First-principles data

Within WC, the ReB2-type RuB₂ (10-10) surface [P6₃/mmc, no. 194] (5.0 Å film) (remark: doubtful: it includes the strain energy of another functional's geometry) is found to have a surface energy σ of 2.73 J/m2.
Within GGA-PBEsol, a neutral Fe antisite on the Pt site in PtRhFe₄ [F-43m, no. 216] (24-atom cell, from the pure elements) is found to have a formation energy E_f of 0.94 eV.
A neutral Fr vacancy in Fr₂HCl [R-3m, no. 166] (28-atom cell) was studied in RS-DDH, where its net spin magnetization integrated over the cell equals 1 Bohr magnetons and its maximum spin magnetic moment on a single atom equals 0.125 Bohr magnetons.
the Al₂InNi₃ (101) surface [P4/mmm, no. 123] (11.1 Å film) was studied in GGA-PBEsol, where its workfunction equals 4.29 eV.